* GeSi2C2Sn in P3m1, neutral C-on-Ge antisite, 24-atom cell, from the pure elements: PBE (remark: doubtful: it includes the strain energy of another functional's geometry) energy of formation -0.65 eV
* Fe3Ni2, (0001) film, slab thickness ca. 8 Å, Miller indices {111} in the underlying cubic lattice, Mo substitution at the outermost Fe positions: PBE (remark: doubtful) DOS within ~0.2 eV of EF 1.139 states/eV per atom, spin polarisation near the Fermi level -16.41 %, max. atomic spin moment ms 2.444 μ_B
* Fe2SbAsS2 in P-1, (001) surface, 10.8 Å film: revPBE (remark: doubtful) workfunction 4.59 eV
* (11-20)-oriented In2GaAs2Sb surface in P3m1, thickness t = 4.3 Å: PBE conduction band minimum below the vacuum level 3.68 eV
* ilmenite-type ZnSnO3 in R-3, V_{Zn} (q = 0) center, 40 atoms/cell: PBE total spin moment per cell 2.001 μ_B, max. atomic spin moment ms 0.157 μ_B
* HfZr2TiO8 in Fmm2, N_{O} center (4-fold site), 1 out of 16: MACE-MPA-0 (machine-learned potential) substitutional energy 4.68 eV
* BiSbTe3, Bi_{Sb} (q = 0) center in a sheet, 20 atoms/cell: PBEsol conduction band minimum below the vacuum level 4.34 eV
* (010)-oriented PdPt5Ge3 surface in Amm2, thickness t = 11.8 Å: PBEsol workfunction 5.16 eV
* PbTiCl3I3 in P3, sheet, 1 layer: PBE+D3(BJ) cleavage energy 0.19 J/m²
* IrSn4 in Ccce, (110) surface, 8.5 Å film: r2SCAN workfunction 4.31 eV
* ZrSiTe in P4/nmm, (100) surface, 9.3 Å film: PBE (remark: doubtful: it includes the strain energy of another functional's geometry) E_surf 1.35 J/m²
* (010)-oriented orthorhombic WP2 surface, thickness t = 16.7 Å: PBE workfunction 4.99 eV
* In2SeS in P63mc: r²SCAN+D3(BJ) (remark: doubtful: it includes the strain energy of another functional's geometry) formation energy from the elements -0.71 eV atom⁻¹
* (110)-oriented MoReS2Te2 surface in Imm2, thickness t = 15.1 Å: r2SCAN workfunction 4.78 eV
* ZrSSe in P3m1, sheet, 5-layer: HSE06@PBE (remark: doubtful: differences from other cells or methods may come from unequal k-meshes, smearings or other settings) conduction band minimum below the vacuum level 5.02 eV
* Nb2RuPt in P4/mmm, Nb_{Pt} (q = 0) center, 32-atom cell, μi = μi(pure element): PET-OMAD-S (machine-learned potential) energy of formation 1.06 eV
* Ba2H6CoO6 in P21/c, Cr_{Co} center, 1 out of 4: r2SCAN total spin moment per cell 13 μ_B, max. atomic spin moment ms 3.028 μ_B
* GeSSe in P-3m1, V_{S} (q = 0) center, 54-atom cell, μi = μi(pure element): PET-OMat-S (machine-learned potential) (remark: doubtful: it includes the strain energy of another functional's geometry) energy of formation 0.87 eV
* t-HfO2: PBEsol (remark: doubtful: it includes the strain energy of another functional's geometry) formation energy from the elements -3.52 eV atom⁻¹ [measured: HfO2 (monoclinic, P21/c): formation enthalpy -1113 kJ/mol (298 K)]
* (11-20)-oriented Cu2CdSn surface in P-6m2, thickness t = 4.2 Å: PBE theoretical band gap 0.00 eV
* KCuMnS2 in I-4m2: MACE-MPA-0 (machine-learned potential) bulk modulus 27 GPa
* Ag3AsS4 in P-43m, Ge_{As} center, 1 out of 4: r2SCAN substitutional energy -0.96 eV
* PbSnO3 in Cmcm, V_{Sn} (q = 0) center, 30 atoms/cell: B3LYP theoretical energy gap between occupied and unoccupied states 1.988 eV
* Si2GeO6 in C222: r2SCAN atomic volume 14.5 Å³/atom
* CdMnTe2 in P-3m1: LDA lowest zone-center optical phonon frequency (negative if imaginary) 70.93 cm^-1
* Sn2GeSi5 in Cmm2, Si_{Sn} (q = 0) center, 32-atom cell, μi = μi(pure element): vdW-DF-cx (remark: doubtful: it includes the strain energy of another functional's geometry) energy of formation -0.32 eV
* (11-20)-oriented In2AlAsSb2 surface in P3m1, thickness t = 9.0 Å: PBE E_surf 0.31 J/m²
* WMoSe4 in C2/m: PBE+D3(BJ) atomic volume 19.8 Å³/atom
* Hf2Ta3C5 in Immm, (010) surface, 9.0 Å film: r2SCAN workfunction 3.51 eV
* B27 TiSi, V_{Si} (q = 0) center, supercell size: 32 atoms, chemical potential limit: Si-rich: PBE energy of formation 2.74 eV
* CrF3 in R-3c: LDA magnetization M 0.75 μB per atom
* Pt2GeSi in Pmn21, Al_{Ge} center, 1 out of 8: PBEsol cell parameter a 3.618 Å, b 5.692 Å, length of lattice vector c 6.010 Å, average distance from the dopant site to its 8 nearest neighbors 2.653 Å, volume change per atom -0.426 %